Calculated properties

| crystal | space group | system | method | volume per atom [Å³/atom] |
|---|---|---|---|---|
| trigonal AlSiO3 | P-31m, no. 162 | +1% uniaxial strain along [1-100] | HSE06 hybrid DFT | 10.8 |
| MnTiMoCo | P4mm | - | DFT (PBEsol) | 13.1 |